First-principles data

surface of dried amorphous SiO2, with exposed Si atoms under strain and 1.4 free OH per square nanometre, surface Si atom (bonded to 4 O, and to N of the adsorbate; 1.5 Å below the adsorbate-free surface's top heavy atom) beside intact adsorbed NEt3, coverage = 0.69/nm2; PBEsol ΔSCF on r²SCAN+rVV10 geometries (remark: its lab check passed, but had no case like this; one small patch, and a learned potential made the glass; the surface is metastable, as it has a lower form); core-level Si 2p3/2 binding energy (from the vacuum level of the adsorbate-free surface, calibrated to one measured line): 108.78 eV; core-level Si 2p3/2 binding-energy shift (relative to the substrate's own line): 0.21 eV
bare W(110) versus methylated amorphous SiO2 (a model of SiOCH), with 2.8 Si-CH3 and 1.4 OH per nm², initial uptake of bis(ethylcyclopentadienyl)ruthenium after the inhibitor 3-hexyne (100 Pa; a full layer wherever it stays), precursor at 10 Pa; transition-state theory on rev-vdW-DF2//r²SCAN+rVV10 (no better than guessing on published processes) (remark: this method missed its lab check on sticking probabilities; first steps on ideal surfaces, not a film's selectivity; one patch of a glass that a learned potential made; the slab may have a lower form; this approach missed its lab check on selectivity; uptake on SiOCH may be too high; uptake on W(110) is rough); log10 of the uptake rate on W(110) over that on SiOCH (250 °C): 0.9; log10 of the uptake rate on W(110) over that on SiOCH (350 °C): 0.0
low-density non-crystalline InGaZnO4 (mass density 4.75 g/cm³), O atom (bonded to 1 In and 3 Zn; 3.04 Å from the defect) at interstitial H (charge -1; as H on metal; nearest metals Zn at 1.7 Å, In at 2.1 Å, Zn at 2.9 Å, In at 2.9 Å and Ga at 3.3 Å); HSE06 on r²SCAN geometries (remark: such values missed their lab check; a learned potential made the glass; usually not the lowest form at this charge); quadrupole coupling C_Q of ¹⁷O: 3.90 MHz
gas-phase dissociative ionization e⁻ + AlH3(NHMe2) → AlH3⁺ + HNMe2 + 2 e⁻; B2GP-PLYP-D3(BJ)//ωB97X-D3(BJ) (remark: not checked against measurements); thermochemical threshold energy at 0 K: 11.67 eV
hydroxylated α-Al2O3(0001) with 15.3 bridging OH/nm², reaction OH* + aniline → NHPh* + H2O (surface group's replacement), lateral cell area of 1.37 nm²; ωB97M-V//r²SCAN+rVV10 (remark: not checked against measurements); adsorption energy before reaction (negative if bound): -0.73 eV; reaction energy (from the separated reactants to the separated products, at the best site found): 0.67 eV
cubic TiC (Fm-3m, cubic), random substitution of carbon by hydrogen, mean over directions with stationary atoms, defect-to-lattice-site ratio 5.8:100, or 12% of the carbon positions; PBEsol + Kubo-Greenwood (remark: not checked against measurements); residual resistivity: 195 μΩ cm; residual resistivity per defect concentration: 34 μΩ cm per % of sites
amorphous oxide with a metal composition of In:Ga:Zn = 1:2:1, Ga atom (bonded to 4 O; 3.08 Å from the defect) at an O vacancy holding one H (charge -1; as H on metal; the missing O was bonded to 1 In and 2 Ga; nearest metals In at 1.6 Å, Ga at 1.7 Å, Ga at 2.0 Å, Zn at 3.4 Å and In at 3.8 Å); LAK on r²SCAN geometries (remark: such values missed their lab check; a learned potential made the glass; metals trap two of the electrons, and in HSE06 such forms are almost never as stable as charge +1); quadrupole coupling C_Q of ⁷¹Ga: -18.6 MHz
α-As2Te3 (C2/m, monoclinic), Si in an interstitial position, using elemental reference phases for the atomic chemical potentials; HSE06 (remark: a lower state may be missing; not checked against measurements); formation energy with Fermi level in mid gap: 0.73 eV; most stable charge with Fermi level in mid gap: 2 e; formation energy with Fermi level at valence band top (charge +4): -0.25 eV; formation energy with Fermi level at valence band top (charge +2): -0.03 eV
CH3NH2* dissociation into CH3* and NH2* on W(110); optB88-vdW//rev-vdW-DF2 (remark: not checked against measurements); reaction energy (each species adsorbed separately): -1.15 eV
Cu diffusing along the (10-12)[1-210] STGB of hcp Ru; RPBE (remark: the same calculation in r2SCAN missed its lab check; may depend on the cell's width); activation energy in the easiest direction minus the bulk's: -1.04 eV; activation energy in the easiest direction minus the bulk's, plus the segregation energy: -1.53 eV
gaseous MgCl(OtBu)⁻, doublet, anion of: (tert-butoxo)chloromagnesium; ωB97X-D3(BJ); zero-point energy: 3.434 eV
bare TiN(100) surface, MoCl5 adsorbed on a full inhibitor layer of bis(dimethylamino)dimethylsilane (bound by SiMe2(NMe2)2 → SiC4H12N* + C2H6N*; 1.1 per nm²), slab cell with a surface area of 1.78 nm²; r²SCAN+rVV10 (remark: not checked against measurements); molecular adsorption energy (negative if bound): -4.62 eV
the gas-phase reaction COF2 → COF + F; a collision-limit estimate on r²SCAN-D4//PBE0-D3(BJ) (remark: not checked against measurements); log10 of an upper bound on the high-pressure rate constant in s⁻¹ (200 °C): -37.5; log10 of an upper bound on the high-pressure rate constant in s⁻¹ (300 °C): -27.9; log10 of an upper bound on the high-pressure rate constant in s⁻¹ (400 °C): -21.1
gas-phase reaction SiPh(OMe)3 + HF → SiF(OMe)3 + C6H6; CCSD(T)//PBE0-D3(BJ) (remark: not checked against measurements; the barrier from the reactants' complex may be much higher); activation enthalpy at 298 K (one step, from separated reactants): 127.8 kJ/mol
gaseous Cr(CO)3, name: tricarbonylchromium; ωB97M-V//ωB97X-D3(BJ) (remark: a ground state's spin is unsure); C 2p share of the extra electron's orbital in the relaxed anion: 62 %; O 2p share of the extra electron's orbital in the relaxed anion: 20 %; share of the extra electron's orbital in the relaxed anion that lies outside the free atoms' occupied shells: 18 %; root-mean-square radius of the extra electron's orbital in the relaxed anion: 2.4 Å
β-Si3N4, Ta in an interstitial position, charge 0, spin 1/2, about S6 symmetry, nucleus: N with 3 Si at 1.75 to 1.76 Å and 1 Ta at 2.44 Å, 2.44 Å from the atom with the most spin, mean of 6 alike; HSE06; principal ¹⁴N hyperfine value (smallest in size): -0.69 MHz; principal ¹⁴N hyperfine value (middle in size): -1.16 MHz; principal ¹⁴N hyperfine value (largest in size): -1.33 MHz; core-polarization part of the isotropic ¹⁴N hyperfine coupling: 0.03 MHz